Computed values

Task: estimate the hybrid DFT (HSE06) result for SnSiC (P-3m1) (+3% uniaxial strain along [1-100]).
Answer: ΔE vs. the undeformed cell 9.878 meV per atom and uniaxial stress (+ tensile, − compressive) 5.846 GPa

Q: What does hybrid DFT (HSE06) give for monoclinic Cd₃BiI₃ (Pm)?
A: The electron effective mass m* is 0.10 m0.

Q: What does PET-OMAD-S (machine-learned potential) give for tetragonal Sc₃AgGa₂ (P4/mmm)?
A: The average volume per atom is 18.6 Å³/atom.

Task: estimate the PET-OMAD-S (machine-learned potential) result for Ti3Ir2Ga3 (P-62m) (remark: without LO-TO splitting).
Answer: top zone-centre optical mode 309 1/cm

Q: What does SG4 give for cubic TiVMoPt (F4̄3m) (remark: without LO-TO splitting)?
A: The top zone-centre optical mode is 254 1/cm.

Q: What does vdW-DF3-opt2 give for monoclinic BiSbTe₂Cl₂ (Pm)?
A: The electron effective mass m* is 0.17 m0.

Task: estimate the MACE-MPA-0 (machine-learned potential) result for Sc4Co (I4/m) (+1% biaxial strain in the (100) plane).
Answer: lowest q = 0 optical phonon frequency ν_opt (minus sign if imaginary) 95.33 1/cm

Q: What does DFT (PBEsol) give for trigonal ScHfN (P3m1)?
A: The lowest q = 0 optical phonon frequency ν_opt (minus sign if imaginary) is 175.2 1/cm.

Q: What does HLE16 give for Cs2VMnF6 (Fm-3m) (on the lattice of Rb2VMnF6)?
A: The magnetic moment is 0.20 μ_B/atom.

Task: estimate the TPSS result for rhombohedral CdYAsSe (R3m).
Answer: heat of formation -0.84 eV per atom

Task: estimate the DFT (PBEsol) result for trigonal NaLiBe₂P₂ (P3̄m1) (in the NaLiBe₂As₂ lattice).
Answer: mean nearest-neighbour distance 2.441 Å and average P-site bond length (3 nearest neighbors) 2.184 Å

Q: What does r2SCAN+rVV10 give for orthorhombic Ag₂CdVS₂Te₂ (Fmm2)?
A: The magnetic moment is 0.14 μ_B/atom.

Q: What does DFT (PBEsol) give for rhombohedral ZnGeAs₂ (R3m) (in the ZnSnAs₂ lattice)?
A: The N(E) within ~0.2 eV of E_F is 0.194 states/eV per atom, the mean Fermi speed is 4.319 10⁵ m/s, the Drude ħω_p (c-axis component) is 1.829 eV, the mean ρ_0 × λ over crystal directions is 53.50 10⁻¹⁶ Ω m², the basal-plane ρλ is 47.97 10⁻¹⁶ Ω m² and the (ρλ)_c is 69.55 10⁻¹⁶ Ω m².

Task: estimate the hybrid DFT (HSE06) result for hexagonal Hf₂AlB₆ (P6/mmm).
Answer: N(E) within ~0.2 eV of E_F 0.120 states/eV per atom, modulus of rigidity (Hill average) 200.5 GPa, E_VRH 471.3 GPa, elastic modulus C11 567.9 GPa, elastic modulus C12 103.0 GPa and elastic modulus C13 117.4 GPa

Q: What does WC give for B4 MgSe (under biaxial strain of -1.2% in the (101̄0) plane)?
A: The ΔE vs. the undeformed cell is 1.434 meV per atom and the direction-averaged in-plane stress σ_ip (positive for tension) is -0.721 GPa.

Task: estimate the rVV10 result for Sn3GeS4 (Pm) (remark: without LO-TO splitting).
Answer: top zone-centre optical mode 282 1/cm